## HfSe2, P substituting for Se (P_Se) in a sheet, under -0.8% of biaxial strain in its plane, 7.14% P
DFT-PBE results
electron work function: 5.83 eV